Computed values

HSE06 run on monoclinic HfO2 [P21/c], N on O's site next to N on O's site, charge +1, spin 1/2, on the O site with 3 Hf at a mean 2.08 Å and the O site with 3 Hf at a mean 2.08 Å, about C1 symmetry, nucleus: Hf with 5 O at 2.09 to 2.17 Å and 2 N at 2.10 to 2.19 Å, 2.1 Å from the atom with the most spin (remark: the isotropic part lacks core polarization) finished: ¹⁷⁷Hf Fermi contact hyperfine interaction = -10.4 MHz, ¹⁷⁷Hf anisotropic hyperfine parameter b (A∥ = a + 2b) = 1.58 MHz